tetragonal Cl12FeFr4Sb (space group #123), antimony-121 Mössbauer spectra / r2SCAN+rVV10 / chemical isomer shift of antimony with respect to InSb: 4.55 mm/s / Sb quadrupole interaction eQV_zz: 0.22 mm/s / principal component of the electric field gradient at the antimony site: -0.50 ×10²¹ V/m² / quadrupole asymmetry parameter for antimony: 0.00